First-principles data

Compound & Symmetry & Case & Method & Remark & Result \\
\hline
amorphous phase of InGaZnO$_{4}$ (270 K/ps quench) & - & O atom (bonded to 2 In and 1 Zn; 3.09 Å from the defect) at interstitial H (charge +1; as a hydroxyl; nearest metals Ga at 2.5 Å, Zn at 2.5 Å, Ga at 2.7 Å, Ga at 3.4 Å and In at 3.4 Å) & LAK on r²SCAN geometries & such values missed their lab check; a learned potential made the glass & ¹⁷O C_Q 3.01 MHz \\
OsO2 & Pa-3 & r2SCAN structure & PBEsol + Boltzmann transport with a constant mean free path & the same calculation in r2SCAN missed its lab check & apparent carrier density 1/(e·abs(⟨R$_{H}$⟩)) at 295 K 1.08 ×10²² cm⁻³; Hall mobility per nm of mean free path at 295 K 3.88 cm²/(V s) \\
cyclo[CH(O)CH$_{2}$CH$_{2}$CHCHCH$_{2}$CH$_{2}$CH]_ad + O_ad → cyclo[CCH$_{2}$CH$_{2}$CH(O)CHCH$_{2}$CH$_{2}$CH]_ad + OH_ad on the (0001) surface of Ru & - & - & harmonic transition-state theory on RPBE//rev-vdW-DF2 & - & base-10 logarithm of the per-site forward rate constant in s⁻¹ at 200 °C and unit coverages 0.9; base-10 logarithm of the per-site forward rate constant in s⁻¹ at 300 °C and unit coverages 3.1; base-10 logarithm of the per-site forward rate constant in s⁻¹ at 400 °C and unit coverages 4.6; common logarithm of the rate constant of the back reaction in s⁻¹ per site, at 300 °C and unit coverages 5.1 \\
amorphous multicomponent oxide with In, Ga and Zn cations in a mole ratio of 1:3:2 & - & Zn atom (bonded to 4 O; 2.93 Å from the defect) at an O vacancy (charge +2; the missing O was bonded to 3 Ga; nearest metals Ga at 2.3 Å, Ga at 2.6 Å, Ga at 2.8 Å, Ga at 2.8 Å and Zn at 2.9 Å) & LAK on r²SCAN geometries & such values missed their lab check; a learned potential made the glass & ⁶⁷Zn NMR quadrupolar coupling parameter C_Q 28.4 MHz \\
Al$_{3}$Ni & Pnma & jump of one host Ni atom into a neighboring Ni vacancy, 4.07 Å jump with fractional vector 0.26, 0.5, 0.11 & RPBE + a wind-force scattering model & the same calculation in r2SCAN missed its lab check; its sign is often wrong in transition metals; the jump passes through an intermediate minimum & electromigration wind-force coefficient K, Z*$_{wind}$ × ρ, with j parallel to the jump vector (negative = force in the direction of electron flow) -288 μΩ cm \\
fragmentation of adsorbed CH$_{2}$OH into CH$_{2}$ and OH adspecies on Si-terminated Mo$_{3}$Si(110) & - & - & r²SCAN+rVV10//rev-vdW-DF2 & not checked against measurements & reaction energy with each species adsorbed separately -0.77 eV \\
the gas-phase dissociative electron attachment e⁻ + Se(NMe2)(OH) → Se(NMe2) + OH⁻ & - & - & CCSD(T)//ωB97X-D3(BJ) & not checked against measurements & thermodynamic threshold energy at 0 K 0.86 eV \\
(101)-oriented α-cristobalite SiO$_{2}$ with 4.9 single surface silanol groups per square nanometer & - & etch step (*O)3Si(SH) + HF(g) + H2O(g) → (*O)2SiF(SH) + *OH + H2O(g) (HF breaking the Si-O back bond, with H2O as the proton's relay), 1.63 nm² cell & HSE06-D3(BJ)//r²SCAN+rVV10 with a CCSD(T) cluster correction & r2SCAN+rVV10 missed its lab check on barriers & activation energy E$_{a}$ with respect to the adsorbed reactant state 1.48 eV; saddle-point energy relative to the separated-reactant asymptote 0.29 eV; backward barrier from the surface-bound products 0.23 eV \\
Si2N2O & Cmc21 & C on N's site next to interstitial H, charge 0, C1 symmetry, local vibrational mode: the only one, mainly a stretch of C-H & r2SCAN & - & fractional contribution of the defect's hydrogen atom to the kinetic energy of the mode 0.93; fractional contribution of the defect's carbon atom to the kinetic energy of the mode 0.07 \\
the reaction SiFI3* → SiFI2* + I* on Si-terminated NbSi2(10-12) & - & - & optB88-vdW//rev-vdW-DF2 & the same calculation in rev-vdW-DF2 missed its lab check & energy barrier for the surface reaction from the adsorbed initial state 0.17 eV; transition-state level on the energy profile, with the gas-phase reactant as zero -0.65 eV \\
clean (111) surface of copper & - & reaction TaCl5 → TaCl4* + Cl* at a full inhibitor layer of aniline (bound by aniline → C6H6N* + ½ H2; 5.4 per nm²), less one molecule per cell,, 1.48 nm² cell & r²SCAN+rVV10 & not checked against measurements; from a constrained structure, not a true saddle; the top may be a constrained point on the way into the layer & ΔE‡ relative to the separated reactants 1.30 eV; reaction barrier from the adsorbed state 1.77 eV; shift of the transition-state energy by the inhibitor, inhibited less uninhibited surface, each at its best site 2.71 eV \\
a 4-atom Sn cluster on bare tetragonal W2N(001), of the β-Mo2N type & - & unreacted with the surface & r²SCAN+rVV10 & this method missed its lab check; the slab's magnetism may be an artefact; the surface is metastable, as it has a lower form & energy of the heaped or upright form less the flat-lying form 1.13 eV \\
a-GaZnO (Ga:Zn = 1:2) & - & O atom (neighbours Zn at 1.87 Å (which has 4 O), Zn at 1.89 Å (4 O), Zn at 2.01 Å (3 O), Zn at 2.16 Å (4 O); 2.58 Å from the defect) at an O vacancy holding one H (charge -1; as H on metal; the missing O was bonded to 2 Ga and 1 Zn; nearest metals Ga at 1.6 Å, Ga at 1.7 Å, Zn at 2.1 Å, Zn at 2.6 Å and Zn at 3.5 Å) & HSE06 ΔSCF on r²SCAN geometries & not checked against measurements; a learned potential made the glass; metals trap two of the electrons, and in HSE06 such forms are almost never as stable as charge +1; without the cell's charged background, about 0.2 eV higher per unit of positive charge & O 1s core-level binding energy shift relative to the O average in the defect-free film -0.49 eV \\
*CH$_{3}$C(CH$_{2}$)CH$_{3}$ → *CH$_{3}$C(CH)CH$_{3}$ + *H over Mo(110) & - & - & harmonic transition-state theory on r²SCAN+rVV10//rev-vdW-DF2 & the same calculation in rev-vdW-DF2 missed its lab check on barriers & decadic logarithm of the forward rate coefficient in s⁻¹ at 200 °C 8.6; decadic logarithm of the forward rate coefficient in s⁻¹ at 300 °C 9.4; decadic logarithm of the forward rate coefficient in s⁻¹ at 400 °C 10.0; common logarithm of the rate constant of the back reaction in s⁻¹ per site, at 300 °C and unit coverages 4.6; log10 of the fraction of gas-phase collisions with the surface that lead to reaction at 300 °C 0.0 \\
Ti$_{2}$Cu & I4/mmm & - & r²SCAN + Boltzmann transport with electron-phonon scattering & this method missed its lab check on Hall coefficients for a constant mean free path & low-field ordinary Hall constant at 295 K for a field applied along the a direction (positive if hole-like) 8.32 ×10⁻¹⁰ m³/C; ordinary Hall coefficient R$_{0}$ in the low-field limit (T = 295 K, H ∥ c, negative for electrons) 0.917 ×10⁻¹⁰ m³/C; directional mean of the ordinary Hall coefficient for ω$_{cτ}$ ≪ 1 at 295 K (R$_{H}$ < 0 for electrons) 5.85 ×10⁻¹⁰ m³/C; phonon-limited Hall mobility at 295 K from direction-averaged transport coefficients 22 cm²/(V s) \\
gas-phase dissociative ionization e⁻ + SiF(NMe2)2 → SiF(NMe2)⁺ + NMe2 + 2 e⁻ & - & - & ωB97M-V//ωB97X-D3(BJ) & not checked against measurements & thermodynamic threshold energy at 0 K 10.68 eV \\
gas-phase dissociation NHMe⁻ → CH3⁻ + NH & - & parent molecule: methylaminyl radical & ωB97M-V//ωB97X-D3(BJ) & not checked against measurements & dissociation energy D_0 3.69 eV \\
α-germanium & - & phosphorus hopping between interstitial positions, path: the lowest for long-range travel, charge +1 & r2SCAN & - & diffusion barrier 0.39 eV \\
isolated Co adatom on a pseudomorphic Mo monolayer on Ta(110) & - & - & r²SCAN+rVV10 & the added element's arrangement is assumed & energy change for site exchange with a surface atom 0.491 eV \\
Si$_{2}$H$_{6}$(a) + Cl(a) → SiH$_{3}$SiH$_{2}$(a) + HCl(a) on TaSi$_{2}$(10$\bar{1}$2) (Si-terminated) & - & - & harmonic transition-state theory on optB88-vdW//rev-vdW-DF2 & the same calculation in rev-vdW-DF2 missed its lab check on barriers; a lower path, on which other bonds change too, may exist & common logarithm of the rate constant of the back reaction in s⁻¹ per site, at 300 °C and unit coverages 5.2 \\
the gas-phase dissociative electron attachment e⁻ + CClBrI → CBrI + Cl⁻ & - & - & r²SCAN-D4//ωB97X-D3(BJ) & not checked against measurements & thermodynamic threshold energy at 0 K -0.41 eV \\
Gd-doped wurtzite GaN with Gd on 33.3% of cation sites & - & (0001) film at -2% biaxial strain, one quasi-random Ga32Gd16N48 cell & LDA & not checked against measurements & piezoelectrically stiffened longitudinal sound velocity along the c axis 6.01 km s⁻¹ \\
YAG garnet & - & magnesium substitutional on yttrium & DD-RSH-CAM & - & closest magnesium–oxygen distance, charge state +3 1.96 Å; displacement of Mg from the lattice site in charge state +3 0.67 Å; closest magnesium–oxygen distance, charge state +2 2.05 Å; displacement of Mg from the lattice site in charge state +2 0.53 Å; closest magnesium–oxygen distance, charge state +1 2.13 Å; displacement of Mg from the lattice site in charge state +1 0.44 Å \\
Al & Fm-3m & free-standing 0.69 nm thick (111) film, 3 atomic layers, with 7.3 O atoms/nm² adsorbed in an ordered layer on the top face, 300 K, current along [10-1] & RPBE on rescaled r²SCAN geometries & not checked against measurements & width-normalized ballistic conductance 5.98 G₀/nm; area-normalized ballistic conductance 0.659 ×10¹⁵ S/m²; ballistic conductance per unit area relative to bulk 0.457; conductivity ratio σ/σ$_{bulk}$ assuming equal, constant relaxation times 0.257; ballistic conductance normalized to the clean-film value in the same crystallographic direction 0.558 \\